{"compound": "CrSi2-type tantalum digermanide", "system": "(101̄0) slab", "method": "r2SCAN", "specific surface energy [J/m²]": 1.63}
{"compound": "ScW₂Mo", "space_group": "P3m1, No. 156", "system": "(011̄2) slab", "method": "r2SCAN", "specific surface energy [J/m²]": 2.72}
{"compound": "Si₃As₂H₆", "space_group": "I2₁3, No. 199", "system": "(211) slab", "method": "r2SCAN", "remark": "may be polar", "specific surface energy [J/m²]": 0.32}
{"compound": "TiMo₂Sb", "space_group": "P4/nmm, No. 129", "system": "(001) slab", "method": "r2SCAN", "specific surface energy [J/m²]": 0.13}
{"compound": "RhSiP", "space_group": "Pmn21", "system": "(011) surface", "method": "r2SCAN", "specific surface energy [J/m²]": 1.50}
{"compound": "Sc₁₈Sn₄N₁₇", "space_group": "R3̄m, No. 166", "system": "(0001) slab", "method": "r²SCAN+rVV10", "specific surface energy [J/m²]": 0.56}
{"compound": "Pt₂ZrAl", "space_group": "P6₃/mmc, No. 194", "system": "(101̄1) slab", "method": "r2SCAN", "specific surface energy [J/m²]": 2.12}
{"compound": "Y₃Ni₂RhSb₃", "space_group": "Imm2, No. 44", "system": "(132) slab, spin-restricted", "method": "PBEsol", "specific surface energy [J/m²]": 1.33}
{"compound": "Hf₂N (dihafnium nitride)", "space_group": "I4₁/amd, No. 141", "system": "(101) slab", "method": "r2SCAN", "specific surface energy [J/m²]": 2.59}
{"compound": "LaNb₃O₉", "space_group": "P2₁2₁2₁, No. 19", "system": "(010) slab", "method": "r2SCAN", "specific surface energy [J/m²]": 1.02}
{"compound": "Se₃S", "space_group": "C2, No. 5", "system": "(100) slab", "method": "r²SCAN+rVV10", "specific surface energy [J/m²]": 0.17}
{"compound": "Pm₂Ti₂O₇", "space_group": "Fd3̄m, No. 227", "system": "(331) slab", "method": "r2SCAN", "specific surface energy [J/m²]": 1.21}
{"compound": "MgTa₂N₄", "space_group": "Cmcm, No. 63", "system": "(001) slab", "method": "r2SCAN", "remark": "may be polar", "specific surface energy [J/m²]": 1.75}
{"compound": "Sc₁₅VRu₈OsPt₇", "space_group": "R3m, No. 160", "system": "(101̄7) slab", "method": "PBEsol", "specific surface energy [J/m²]": 2.09}
{"compound": "SiC53", "space_group": "F-43m", "system": "(111) surface", "method": "r2SCAN", "remark": "may be polar", "specific surface energy [J/m²]": 5.29}
{"compound": "LaRh2P2", "space_group": "P4/nmm", "system": "(211) surface", "method": "r2SCAN", "specific surface energy [J/m²]": 1.18}
{"compound": "chalcopyrite silver aluminium diselenide", "system": "(110) slab", "method": "r2SCAN", "specific surface energy [J/m²]": 0.42}
{"compound": "InBAs2", "space_group": "I-42d", "system": "(211) surface", "method": "r²SCAN+rVV10", "specific surface energy [J/m²]": 0.97}
{"compound": "Hf₂SiN₄", "space_group": "Fd3̄m, No. 227", "system": "(210) slab", "method": "PBEsol", "specific surface energy [J/m²]": 1.53}
{"compound": "Li₄MgGa₂SnO₈", "space_group": "C2/m, No. 12", "system": "(111̄) slab", "method": "r2SCAN", "remark": "may be polar", "specific surface energy [J/m²]": 1.12}
{"compound": "CuCrO4", "space_group": "P-1", "system": "(100) surface", "method": "r²SCAN+U+rVV10", "specific surface energy [J/m²]": 0.56}
{"compound": "IrPt₃Si₂", "space_group": "Pmmm, No. 47", "system": "(100) slab", "method": "r2SCAN", "specific surface energy [J/m²]": 2.03}
{"compound": "Hf₂Zr₅B₄N₄", "space_group": "R3m, No. 160", "system": "(101̄7) slab", "method": "r2SCAN", "specific surface energy [J/m²]": 2.44}
{"compound": "KLiSc2Te4", "space_group": "Cmcm", "system": "(110) surface", "method": "r²SCAN+rVV10", "specific surface energy [J/m²]": 0.47}
{"compound": "MnNi₃Al₄", "space_group": "Cmmm, No. 65", "system": "(041) slab", "method": "r2SCAN", "specific surface energy [J/m²]": 1.69}
{"compound": "Mg₂Ni₃Pt", "space_group": "R3̄m, No. 166", "system": "(213̄1) slab", "method": "r2SCAN", "specific surface energy [J/m²]": 1.77}
{"compound": "Lu₆Zr₁₃N₂₀", "space_group": "R3̄m, No. 166", "system": "(0001) slab", "method": "r2SCAN", "specific surface energy [J/m²]": 0.36}
{"compound": "BeZr₄Ta₂Br₁₂", "space_group": "P1̄, No. 2", "system": "(010) slab", "method": "r²SCAN+rVV10", "specific surface energy [J/m²]": 0.20}
{"compound": "ottemannite ditin trisulfide", "space_group": "Pnma, No. 62", "system": "(102) slab", "method": "r²SCAN+rVV10", "specific surface energy [J/m²]": 0.31}
{"compound": "BaTi₃O₇ (barium trititanate)", "space_group": "C2/c, No. 15", "system": "(111) slab", "method": "r2SCAN", "specific surface energy [J/m²]": 0.93}
{"compound": "Sc₃C₂", "space_group": "C2/m, No. 12", "system": "(102̄) slab", "method": "r2SCAN", "specific surface energy [J/m²]": 1.29}
{"compound": "Ga₂IrO₆", "space_group": "Pnnm, No. 58", "system": "(100) slab", "method": "r2SCAN", "specific surface energy [J/m²]": 0.76}